Simulation summary

[RPBE//r²SCAN+rVV10] otherwise clean Si(001)-2x1 strained in plane by −1.5%, reaction H* + H* → H2(g) (recombinative desorption) at neighbouring atoms of two dimers in one row (Si-H and Si-H), 2.29 nm² cell (remark: r2SCAN+rVV10 missed its lab check on barriers; a state with two lone dangling bonds may have a lower, spin-polarized form): E_a = 1.76 eV, barrier for the back reaction of the adsorbed products = 0.44 eV
[r2SCAN] Al adatom on Al-terminated θ-CuAl2(110), top atoms shifted to the lowest form found in the cut's own cell (remark: not checked against measurements): effective formation energy with chemical potentials set by the stoichiometric bulk crystal at 300 °C = 0.43 eV
[RPBE//rev-vdW-DF2] HI adsorbed on the nitrogen-terminated (10-11) face of epsilon-phase TaN (remark: the same calculation in rev-vdW-DF2 missed its lab check; some starts fell apart, so it may be short-lived): adsorption energy E_ads (negative = bound) = -0.52 eV
[r²SCAN+rVV10] hydroxylated monoclinic HfO2(-111) with 2.3 terminal and 2.3 bridging OH/nm², reaction O-H* + Hf(MeCp)2Me(OMe) → O-Hf(MeCp)Me(OMe)* + MeCpH (first ligand exchange), 1.31 nm² cell (remark: crowded by its periodic images): R(H-C) in the transition-state geometry, new bond = 1.29 Å, R(Hf-O) in the transition-state geometry, new bond = 2.01 Å, TS bond length of the O–H bond that is cleaved = 1.35 Å, TS bond length r(Hf–C), shortest of 5 bonds broken in the reaction = 2.63 Å, length of the longest of 5 scissile Hf–C bonds in the TS geometry = 3.63 Å, lower bound on the imaginary mode frequency at the first-order saddle point = 814 1/cm